Simulation summary

RPBE//rev-vdW-DF2 run on cleavage of Si2H6* into 2 SiH3* on Si-terminated WSi2(112) in its tetragonal phase finished: Ea,app (from the gas-phase reactant) = 0.94 eV
rev-vdW-DF2 run on the reaction Al(CH3)2F* → Al(CH3)2* + F* on W(110) (remark: this method missed its lab check) finished: Ea,app (from the gas-phase reactant) = -1.25 eV